Computed values

According to r2SCAN, Co2IrNi3Ga2 [P-4m2] has a magnetization M of 0.6 μB/atom.
According to PBEsol+DMFT, trigonal CsScMnI6 [P312] has a theoretical bandgap energy of 2.1 eV.